HSE06 run on hexagonal Bi2Si3O9 in P63/m finished: computed width of the largest electronic gap close to E_F = 4.906 eV, computed electronic gap between occupied and empty levels = 4.906 eV
PBEsol run on orthorhombic ordered In0.5Al0.5P0.5As0.5 in I212121, Sn_Al defect, 1 in 8 finished: substitution energy = 1.7 eV
BEEF-vdW run on tetragonal Hf4CuZn3 intermetallic in P4/mmm, (110)-oriented surface, 9.1 Å film finished: DOS near E_F (about ±0.2 eV) = 1.045 states/eV per atom
SevenNet-0+D3(BJ) (machine-learned potential) run on trigonal ordered ZnSe0.5Te0.5 in P3m1, S_Te defect (site 3 of 4), 1 in 12 finished: substitution energy = -0.8 eV
r2SCAN+rVV10 run on monoclinic nickel vanadium oxide NiV2O6(001) slab in C2/c, 10.6 Å film finished: total magnetic moment per atom = 0.2 Bohr magnetons per atom
PBEsol run on rhombohedral LaPdGaAl intermetallic in R3m finished: bulk modulus B = 86 GPa
SG4 run on Mo2CoNi2Si4 in P-3m1, (10-10) surface, 9.8 Å film finished: electron work function = 4.5 eV
HSE06+D3(BJ) run on Y2OIBr in C2/m finished: computed band-gap energy = 0.5 eV
PET-OMat-S (machine-learned potential) run on Mg4In4Sn in I4/mmm, neutral In-on-Mg antisite, 27-atom cell, from the pure elements finished: ΔE_f = 0.0 eV
HSE06 run on monoclinic calcium zirconium titanium oxide CaZrTi2O7 in C2, N_O defect (site 3 of 4), 1 in 21 finished: computed width of the largest electronic gap close to E_F = 2.462 eV, computed electronic gap between occupied and empty levels = 2.462 eV, total magnetic moment per cell = 1 μB, maximum site-projected spin moment = 0.667 μB
CAM-B3LYP run on orthorhombic barium copper oxide BaCu3O4 in Cmmm (remark: doubtful) finished: computed width of the largest electronic gap close to E_F = 5.740 eV, computed electronic gap between occupied and empty levels = 5.740 eV, maximum site-projected spin moment = 0.656 μB
HSE06 run on trigonal MgScCu2Ga2 intermetallic in P-3m1, (11-20)-oriented surface, 10.6 Å film finished: computed band-gap energy = 0.0 eV